Simulation summary

Formula, Symmetry, Case, Method, Remark, Result
Mg4InSb, R-3m, "neutral N interstitial, 24-atom cell", DFT (PBE), -, electronic density of states near the Fermi level (within about 0.4 eV) 0.230 states/eV per atom
hexagonal CrNiAs, P-62m, "substitutional Ga impurity at the As site (next to 3 Cr and 6 Ni), 1 in 9", DFT (PBE), -, electronic density of states near the Fermi level (within about 0.4 eV) 0.639 states/eV per atom; spin polarization near the Fermi level 23.84 %; M_tot per cell 27.4 Bohr magnetons; largest local magnetic moment (spin contribution) 2.883 Bohr magnetons
orthorhombic ZrTiNbN₃, Imm2, "neutral Ti vacancy, 30-atom cell", DFT (r2SCAN), -, electronic density of states near the Fermi level (within about 0.4 eV) 0.376 states/eV per atom
tetragonal ordered HfVGe₀.₅Si₀.₅, P4mm, "neutral Si-on-Ge antisite defect, 24-atom cell", DFT (PBEsol), -, electronic density of states near the Fermi level (within about 0.4 eV) 0.467 states/eV per atom
Na2RuO3, C2/m, -, DFT (PBEsol), -, electronic density of states near the Fermi level (within about 0.4 eV) 0.430 states/eV per atom; spin polarization near the Fermi level -51.36 %; largest local magnetic moment (spin contribution) 1.099 Bohr magnetons
tetragonal LaB₄C₂, P4/mmm, -, DFT (PBEsol), -, electronic density of states near the Fermi level (within about 0.4 eV) 0.262 states/eV per atom
trigonal ordered SnSSe₀.₅Te₀.₅, P3m1, "substitutional Bi impurity at the Te site, under +1% of biaxial strain in the (0001) plane (on the ordered crystal's own axes), 1 in 4", PBE+D3(BJ), -, electronic density of states near the Fermi level (within about 0.4 eV) 0.390 states/eV per atom
ordered Zr₀.₅Ti₁.₅Te₂P, -, 2D form, DFT (PBEsol), -, electronic density of states near the Fermi level (within about 0.4 eV) 0.464 states/eV per atom
hexagonal RuNiAl₆, P-6m2, -, DFT (PBE), -, electronic density of states near the Fermi level (within about 0.4 eV) 0.299 states/eV per atom
Nb5C2N3, Cm, -, DFT (r2SCAN), -, electronic density of states near the Fermi level (within about 0.4 eV) 0.430 states/eV per atom
tetragonal ordered W₀.₅Mo₀.₅Si₂, P4/mmm, "neutral Si-on-Mo antisite defect, 24-atom cell", DFT (PBEsol), -, electronic density of states near the Fermi level (within about 0.4 eV) 0.275 states/eV per atom
monoclinic HfAl₃ (hafnium trialuminide), C2/m, "neutral Al vacancy (site 2 of 3), 32-atom cell", DFT (r2SCAN), -, electronic density of states near the Fermi level (within about 0.4 eV) 0.284 states/eV per atom
orthorhombic PbSiGe₂, Pmm2, "substitutional Ga impurity at the Pb site, 1 in 8", DFT (PBEsol), -, electronic density of states near the Fermi level (within about 0.4 eV) 0.143 states/eV per atom
α-zirconium (11-20), P6₃/mmc, 6.4 Å film, r²SCAN+rVV10, doubtful: the cell's symmetry or starting geometry may have kept it from a lower structure, electronic density of states near the Fermi level (within about 0.4 eV) 1.331 states/eV per atom
LuScPt2Bi2, R3m, "Zn substituting for Pt (next to 4 Bi, 3 Lu and 1 Sc), 1 in 8", DFT (r2SCAN), doubtful, electronic density of states near the Fermi level (within about 0.4 eV) 0.287 states/eV per atom
Sn2CSi, P3m1, -, DFT (PBE), -, electronic density of states near the Fermi level (within about 0.4 eV) 0.180 states/eV per atom
tetragonal LiFeP, P4/nmm, "neutral Li vacancy, 24-atom cell", DFT (r2SCAN), -, electronic density of states near the Fermi level (within about 0.4 eV) 0.656 states/eV per atom
hexagonal ordered W₀.₄Mo₀.₆N, P-6m2, -, WC, -, electronic density of states near the Fermi level (within about 0.4 eV) 0.548 states/eV per atom
TiVO4, P-421m, "Nb substituting for V, 1 in 4", DFT (PBEsol), -, electronic density of states near the Fermi level (within about 0.4 eV) 0.356 states/eV per atom; spin polarization near the Fermi level 84.11 %; M_tot per cell 3.998 Bohr magnetons; largest local magnetic moment (spin contribution) 1.215 Bohr magnetons
orthorhombic TaWC₂, Pmm2, "neutral W-on-Ta antisite defect, 32-atom cell", rev-vdW-DF2, -, electronic density of states near the Fermi level (within about 0.4 eV) 0.543 states/eV per atom
hexagonal Nb₃S₄, P6₃/m, -, rev-vdW-DF2, -, electronic density of states near the Fermi level (within about 0.4 eV) 0.442 states/eV per atom
orthorhombic ordered Ta₀.₂₅Nb₀.₇₅N, Imm2, "substitutional Bi impurity at the Nb site (site 2 of 2), 6.67% Bi", optB88-vdW, -, electronic density of states near the Fermi level (within about 0.4 eV) 0.207 states/eV per atom
1T-niobium(IV) sulfide, -, under +1% of biaxial strain in the (0001) plane, GFN1-xTB (tight binding), doubtful: it relaxed to a cell whose proportions differ from the given one's by over 8%, electronic density of states near the Fermi level (within about 0.4 eV) 1.085 states/eV per atom
cubic LuIn₃, Pm-3m, "substitutional Sc impurity at the Lu site, 1 in 8", DFT (PBEsol), doubtful, electronic density of states near the Fermi level (within about 0.4 eV) 0.371 states/eV per atom